Simulation summary

CoAsTe [P213], (001) surface plane, 8.9 Å thick layer / MACE-MPA-0 (machine-learned potential) / surface energy: 0.67 J/m²
Y2Pt6Si (yttrium platinum silicide) [C2/m], (110) surface plane, 9.5 Å thick layer / r2SCAN meta-GGA / surface energy: 1.88 J/m²
InSn3Se4 (indium tin selenide) [P4/mmm], (110) surface plane, 8.9 Å thick layer / DFT (PBEsol) / surface energy: 0.30 J/m²
TiAl6 intermetallic [C2/m], (100) surface plane, 4.7 Å thick layer / HSE06 hybrid DFT (remark: doubtful: it includes the strain energy of another functional's geometry) / surface energy: 0.96 J/m²
CdO [I4/m], (110) surface, 12.8 Å film / DFT (PBEsol) / surface energy: 0.43 J/m²; vs lab value: CdO (Fm-3m): mean surface energy = 0.5 J/m² (rough surface enthalpy from heat of dissolution of powder, heat of solution calorimetry)
Ba2ThCu2Se5 (barium thorium copper selenide) [C2/m], (010) surface plane, 6.3 Å thick layer / HSE06 hybrid DFT / surface energy: 0.75 J/m²
NaBeSb [P63/mmc], (11-20) surface, 8.3 Å film / SevenNet-l3i5+D3(BJ) (machine-learned potential) / surface energy: 0.95 J/m²
Mo2RhNi intermetallic [I4/mmm], (100) surface plane, 7.5 Å thick layer / rMS-RPBEl (remark: doubtful: it includes the strain energy of another functional's geometry) / surface energy: 2.76 J/m²
LiGdO2 (lithium gadolinium oxide) [Pnma], (001) surface plane, 7.9 Å thick layer / DFT (PBEsol) / surface energy: 1.80 J/m²
CuInGa3 intermetallic [P21/m], (010) surface plane, 3.9 Å thick layer / DFT (PBEsol) / surface energy: 0.79 J/m²
MnN (manganese nitride) [I4/m], (110) surface plane, 10.5 Å thick layer / HSE06 hybrid DFT (remark: doubtful: it includes the strain energy of another functional's geometry) / surface energy: 0.92 J/m²
Sr2Ga3 [Fdd2], (100) surface, 10.4 Å film / r2SCAN meta-GGA / surface energy: 0.69 J/m²